Simulation summary

At the SG4 level, MgCu5 intermetallic in No. 12 (remark: doubtful: it includes the strain energy of another functional's geometry) shows an energy of formation of -0.01 eV/atom.
According to rSCAN, MgGaAlS3Se in Cm (remark: doubtful: it includes the strain energy of another functional's geometry) has an energy of formation of -1.18 eV/atom.
According to BEEF-vdW, a (10-10) film of ScZr2N3 (about 11 Å thick ({211} on the underlying cubic axes)) has a work function of 4.18 eV.
At the DFT (LDA) level, a two-dimensional structure of Sn2Te2Se in No. 166 (layer count 1) shows an energy of formation of -0.19 eV/atom.
According to hybrid DFT (HSE06), a bismuth dopant on a tellurium site (BiTe) (next to 3 Cd and 1 Mg) in ordered Mg0.25Cd0.75S0.75Te0.25 in No. 8 (substituted fraction x = 1/4) (remark: doubtful: it includes the strain energy of another functional's geometry) has a substitution energy of 2.22 eV.
At the DFT-PBEsol level, the (10-10) facet of La2RuIr3 intermetallic in No. 194 (4.7 Å thick film) shows a surface energy of 1.72 J/m2.
At the DFT-PBEsol level, the (1 1 0) ordered In0.5Al0.5P surface in No. 122 (6.0 Å thick film) shows a surface energy of 0.89 J/m2.
According to rev-vdW-DF2, an yttrium dopant on a calcium site (YCa) in Ca2Pt3InAl4 intermetallic in No. 115 (12.5% Y substitution) has a density of states within about 0.4 eV of the Fermi level of 0.479 states/eV per atom.
At the HISS level, rock salt CdSe (remark: doubtful: the average over energy may be far from the value at the Fermi level itself, and can even change the other way) shows a density of states within about 0.4 eV of the Fermi level of 0.048 states/eV per atom.
At the r2SCAN+SOC level, the (1 1 0) In2GeSTe2 surface in No. 107 (8.9 Å thick film) (remark: doubtful: it includes the strain energy of another functional's geometry) shows a surface energy of 0.15 J/m2.
According to hybrid DFT (HSE06), CdHg3Te4 in P-4m2 has a calculated widest gap near the Fermi level of 0.254 eV and a calculated gap between filled and empty levels of 0.254 eV.
At the GAM level, a copper dopant on a platinum site (CuPt) in Hf6PtSn intermetallic in No. 200 (substituted fraction x = 1/4) shows a substitution energy of 2.09 eV.
At the r2SCAN+D3(BJ) level, NbSn2PtS8 (niobium tin platinum sulfide) in No. 10 shows a lattice constant a of 5.752 Å, a lattice constant b of 7.160 Å, a lattice constant c of 6.316 Å, a density of 4.992 g/cm³, a mean distance to the nearest neighbour of 2.453 Å and a β of the conventional cell of 90.24 °.
At the hybrid DFT (HSE06) level, the (010) surface of Pd5Te in C2/m (11.9 Å film) shows a work function of 4.54 eV.
At the PET-OMat-S (machine-learned potential) level, the (1 1 0) facet of LiAlSe2 (lithium aluminum selenide) in No. 122 (10.3 Å thick film) shows a surface energy of 0.45 J/m2.
At the hybrid DFT (HSE06) level, a titanium dopant on a silicon site (TiSi) in TaSi2 (tantalum silicide) in No. 151 (substituted fraction x = 1/18) shows a density of states within about 0.4 eV of the Fermi level of 0.256 states/eV per atom.
At the hybrid DFT (HSE06) level, Be substituting for Mg in CsKMgPb in P21/m (1 in 8) shows a calculated widest gap near the Fermi level of 0.436 eV and a calculated gap between filled and empty levels of 0.436 eV.
According to rev-vdW-DF2, Ge2ZrF8 in No. 12 (remark: doubtful) has a mean electron mass of 1.34 m_e.
At the PBEsol+DMFT level, CuTa2O6 in Immm shows a largest lasting moment of a d shell in the paramagnet of 0.847 μB and a largest instantaneous moment of a d shell of 0.940 μB.
According to HISS, the (0 1 0) facet of SrCuMnSe3 (strontium copper manganese selenide) in No. 11 (5.9 Å thick film) has a net moment of 0.67 μB/atom.
At the HISS level, Ta2WMoO11 (tantalum tungsten molybdenum oxide) in No. 160 shows a mean electron mass of 0.73 m_e.
According to PET-OMat-S (machine-learned potential), the (1 1 0) facet of HfIrCoAl intermetallic in No. 216 (4.3 Å thick film) has a surface energy of 1.75 J/m2.
According to DFT-PBEsol, a neutral interstitial carbon atom (C_i) in Ti4ZnN2 (titanium zinc nitride) in No. 63 (vs. pure elements, 42 atoms/cell) has a defect formation energy of 1.20 eV.
According to DFT (r2SCAN), SrNiSn2 intermetallic in No. 11 has a density of states within about 0.4 eV of the Fermi level of 0.481 states/eV per atom.
According to DFT-PBEsol, NbCr intermetallic in No. 221 has an energy of formation of 0.05 eV/atom.
At the DFT (r2SCAN) level, Ca2MnSnSe4 (calcium manganese tin selenide) in No. 10 shows a lattice constant a of 7.155 Å, a lattice constant b of 4.141 Å and a lattice constant c of 7.215 Å.
At the SG4 level, the (11-20) facet of RbZnP (rubidium zinc phosphide) in No. 187 (8.1 Å thick film) shows an ionization energy of 3.15 eV.
According to hybrid DFT (HSE06), a selenium dopant on a sulfur site (SeS) (site 4 of 5) in ordered SnMoS3.5Te0.5 in No. 8 (substituted fraction x = 1/28) has a density of states within about 0.4 eV of the Fermi level of 0.243 states/eV per atom.
According to hybrid DFT (HSE06), a cobalt dopant on a tin site (CoSn) in Cu2ZnSnS4 (copper zinc tin sulfide) in No. 82 (substituted fraction x = 1/5) (remark: doubtful: the moment doesn't fit the electron count, so bands are partly filled on this k-mesh) has a calculated widest gap near the Fermi level of 1.215 eV, a calculated gap between filled and empty levels of 0.000 eV, a net spin moment of the cell of 2.733 μB and a largest spin moment on one atom of 2.416 μB.
According to r2SCANh, the neutral tin self-interstitial (Sn_i) in Cd2SnO4 (cadmium tin oxide) in No. 55 (supercell size: 28 atoms) has a calculated widest gap near the Fermi level of 0.593 eV and a calculated gap between filled and empty levels of 0.593 eV.
At the r2SCAN+SOC level, the (0 1 0) facet of HgZn2O3 (mercury zinc oxide) in No. 43 (10.2 Å thick film) shows an electron affinity of 5.05 eV.
At the DFT-PBEsol level, the (11-20) surface of RbTlI2 in R3m (9.8 Å film) shows a surface energy of 0.14 J/m2.